r²SCAN+rVV10 predicts that a surface Zr atom (bonded to 7 O, and to F of the adsorbate; 1.6 Å below the adsorbate-free surface's top heavy atom) beside reacted SiF4 (split into F3Si (on O and Zr) and F (on Zr)) on bare m-ZrO2(-111) surface (adsorption density 0.75 nm⁻²) (remark: other products may be lower) has a length of the shortest zirconium–oxygen bond of 2.04 Å, a length of the longest zirconium–oxygen bond of 2.30 Å and a distance from surface Zr to the bonded F atom of the adsorbate of 2.65 Å.